First-principles data

Q: What does HSE06 on r2SCAN geometries give for an O atom (bonded to 2 In and 2 Zn; 3.74 Å from the defect) at interstitial H (charge -1; as a hydroxyl; nearest metals Ga at 2.5 Å, Zn at 2.6 Å, Zn at 2.7 Å, In at 2.7 Å and Zn at 2.8 Å) in amorphous InGaZnO4 cooled from the melt at 270 K/ps (remark: such values missed their lab check; a learned potential made the glass; it may ionize in a larger cell; metals trap two of the electrons, and in HSE06 such forms are almost never as stable as charge +1; includes a lasting rearrangement of the glass)?
A: The ¹⁷O quadrupole coupling C_Q (eQV_zz/h) is 2.88 MHz.